Calculated properties

4H-silicon carbide (No. 186), vanadium on the Si site paired with S on the C site, 4H polytype, charge 0, spin 3/2, on the quasi-cubic site of C and the quasi-cubic site of Si, about Cs symmetry, nucleus: V with 4 C at 2.02 to 2.49 Å and 1 S at 2.30 Å, part of the defect and with the most spin; DD-PBE0 on HSE06 geometries (remark: not checked against measurements; the sign means little, as η is near 1); quadrupole coupling constant e²qQ/h for ⁵¹V 7.36 MHz